C$_{7}$Nb$_{2}$Sc$_{6}$ (P4$_{3}$32) by r²SCAN -> atomic volume 13 Å³/atom
Cs3LaH6 (Fm-3m) by HSE -> heat of formation -0.2 eV/atom
YFe2 (P-3m1) by r2SCAN+rVV10 -> heat of formation 0.3 eV/atom
NH4Cu2Mg2Cl7 (Pc) by r²SCAN -> crystallographic density D$_{x}$ 2.46 g cm⁻³, cohesive energy (E$_{coh}$) 3.32 eV/atom
Cl$_{2}$SeTl$_{4}$ (I$\bar{4}$2d), (001) surface by r2SCAN+rVV10 (remark: perhaps lowered by a distortion) -> surface energy per unit area 0.3 J m-2
Y2Zr2O6ClF (R-3m), (0001) surface by r2SCAN+rVV10 -> surface energy per unit area 0.1 J m-2
AsInMgTe (R3m) by r2SCAN+rVV10 -> G-modulus 19 GPa, elastic modulus 49 GPa
cubic germanium telluride by r2SCAN+rVV10 -> bulk modulus B$_{0}$ 54 GPa [lab value: GeTe (R3m): bulk modulus 49.9 GPa]
Ni40IrTe32 (Pm), (001) surface, slab: large by r²SCAN -> ΔE_H* (r2SCAN) -0.44 eV, ΔE_S* (r2SCAN) 0.36 eV, difference in adsorption energies (H minus S) at the r²SCAN level -0.80 eV
MgSc2O4 (Fd-3m) by GW (G0W0@r2SCAN) -> theoretical band gap 6.8 eV
AgGa5Se8 (P1) by r2SCAN+rVV10 -> crystallographic density D$_{x}$ 5.29 g cm⁻³, energy relative to the most stable decomposition products -7 meV per atom
C$_{2}$HfHg$_{2}$Ti$_{2}$ (R$\bar{3}$m) by r²SCAN -> atomic volume 15 Å³/atom